First-principles data

PdNiB2 in Pmn21 was studied in PET-OMat-S (machine-learned potential), where its formation energy equals -0.08 eV per atom. orthorhombic MnCoRuSn in Pmmm, #47 was studied in MACE-MPA-0 (machine-learned potential), where its formation energy equals -0.03 eV per atom. tetragonal SrPb2Bi in P4/mmm, #123 was studied in LAK, where its computed band gap equals 0.00 eV. Within DFT (r2SCAN), triclinic ordered TiS0.5Se1.5 in P-1, #2 (remark: doubtful: it includes the strain energy of another functional's geometry) is found to have a formation energy of -1.35 eV per atom. Within AM05, monoclinic K2C4N4IBr in C2/m, #12 is found to have a highest zone-centre vibration of the computed cell of 2110 cm⁻¹. Within hybrid DFT (HSE06), trigonal Ba3Ga2WO9 in P-3m1, #164 is found to have a computed band gap of 4.03 eV. monoclinic Hf2SnSSe5 in Cm, #8 (+2% uniaxial strain along [010]) was studied in r2SCAN+rVV10, where its computed band gap equals 0.23 eV. Within DFT (r2SCAN), antifluorite Mg2C (+2.25% biaxial strain in the (110) plane, other dimensions held) is found to have a lowest optical phonon at the zone centre (negative if imaginary) of 351.9 cm⁻¹, a mean electronic relative permittivity of 8.116 and a long-wavelength refractive index (mean over directions) of 2.849. orthorhombic Mg3MnFe2Pt6 in Cmmm, #65 was studied in DFT (r2SCAN) (remark: not the ground state), where its density equals 13.02 g/cm³, its mean distance to the nearest neighbour equals 2.680 Å, its lattice constant a equals 4.110 Å, its lattice constant b equals 12.31 Å, its lattice constant c equals 7.105 Å and its mean distance from Fe to its 12 nearest neighbours equals 2.740 Å. Within r2SCAN+D3(BJ)-ATM, beta-Ge3N4 in P63/m is found to have a volume of 12.3 Å³ per atom. tetragonal ZrTa2Ru3 in P4/mmm, #123 was studied in PET-MAD-S 1.6 (machine-learned potential), where its volume equals 16.5 Å³ per atom. When Al0.40In0.60N (alloy, P63mc) is measured, the optical gap is 2.3 eV (film, 298 K, apparent gap, high residual carrier concentration, optical transmittance). Within DFT (PBEsol), In3Al2N5 in I-4m2 is found to have a computed band gap of 0.50 eV.